Computed values

When Ca$_{2}$PI (R$\bar{3}$m, no. 166) (under biaxial strain of -0.8% in the (11$\bar{2}$0) plane) is calculated with HSE06@PBE, the calculated bandgap energy is 2.37 eV. We ran RPBE on ZrLi (Pm$\bar{3}$m, no. 221) and found that its calculated bandgap energy is 0.00 eV.